P1 Pd1 Ru1 [F-43m] | BLYP | elastic constant C44 32.40 GPa | Poisson's ratio from the Hill-averaged bulk and shear moduli 0.346 | longitudinal wave speed c_L in a polycrystal 5.300 km s⁻¹ | S-wave velocity of the polycrystalline material 2.571 km s⁻¹ | Debye temperature from elastic constants 344.2 K
SrMgZnAl2 [I-4m2], on the lattice of SrMgZnGa2 | v2-sregTM | near-Fermi-level density of states (DOS, window half-width ≈ 0.2 eV) 0.423 states/eV per atom
InTaF6 [R-3] | HSE06 | calculated lowest direct band-gap energy E_dir 4.994 eV
Cu2 In1 Pt1 [P4/mmm] | LDA | near-Fermi-level density of states (DOS, window half-width ≈ 0.2 eV) 0.371 states/eV per atom | average Fermi velocity 7.166 10⁵ m/s